DFT results

Co2ZrCa [P4/mmm], on the lattice of CaZrIr2 | PET-OMat-S (machine-learned potential) | lowest optical phonon at the zone centre (negative if imaginary) 96.05 cm⁻¹
Al2GaInP2Sb2 [P2], -1.2% biaxial strain in the (001) plane | r2SCAN | lowest optical phonon at the zone centre (negative if imaginary) 60.06 cm⁻¹
HfAg2Se3 [Imm2] | r2SCAN | lowest optical phonon at the zone centre (negative if imaginary) 27.79 cm⁻¹
PdNiCo2Zr2 [C2/m] | HISS | lowest optical phonon at the zone centre (negative if imaginary) 90.49 cm⁻¹
AgLaBaS3 [Cmcm], -3% uniaxial strain along [001] | MACE-MPA-0 (machine-learned potential) | lowest optical phonon at the zone centre (negative if imaginary) 43.68 cm⁻¹
niobium arsenide [I4_1md], +3.6% shear strain between [100] and [001] | N12 | lowest optical phonon at the zone centre (negative if imaginary) 155.9 cm⁻¹
SrHN [Cmcm] | PBEsol | lowest optical phonon at the zone centre (negative if imaginary) 109.0 cm⁻¹
Cd3Zn2SSe4 [Imm2] | PET-OMAD-S+D3(BJ) (machine-learned potential) | lowest optical phonon at the zone centre (negative if imaginary) 33.89 cm⁻¹
BaSiN2 [I-42d] | HSE06 | lowest optical phonon at the zone centre (negative if imaginary) 87.57 cm⁻¹
zincblende aluminum phosphide, +3% biaxial strain in the (111) plane, other dimensions held | PBEsol | lowest optical phonon at the zone centre (negative if imaginary) 399.7 cm⁻¹ | mean electronic relative permittivity 8.455 | long-wavelength refractive index (mean over directions) 2.908 | birefringence (extraordinary less ordinary index) -0.038; vs experiment: unstrained AlP (zincblende, F-43m): electronic permittivity 7.6 (300 K), refractive index 3 (at 500 nm)
Rb2ClBr [P4/mmm], on the lattice of Cs2ClBr | PBEsol | lowest optical phonon at the zone centre (negative if imaginary) 33.94 cm⁻¹ | mean electronic relative permittivity 2.307 | long-wavelength refractive index (mean over directions) 1.519 | birefringence (extraordinary less ordinary index) -0.002
monoclinic AgCNS, at 12 GPa | r2SCAN | lowest optical phonon at the zone centre (negative if imaginary) 25.98 cm⁻¹ | mean electronic relative permittivity 5.804 | long-wavelength refractive index (mean over directions) 2.409
Co4NbTa3Ge4 [P-43m], -0.5% uniaxial strain along [110] | HSE06 | lowest optical phonon at the zone centre (negative if imaginary) 120.1 cm⁻¹
CaAuCu [Imm2] | HSE03 | lowest optical phonon at the zone centre (negative if imaginary) 58.57 cm⁻¹
Cu2Mg2Cd [I4/mmm] | HSE06 | lowest optical phonon at the zone centre (negative if imaginary) 50.88 cm⁻¹
Zn3MgCsSb3 [Pmm2], on the lattice of CsMgZn3As3 | r2SCAN | lowest optical phonon at the zone centre (negative if imaginary) -36.74 cm⁻¹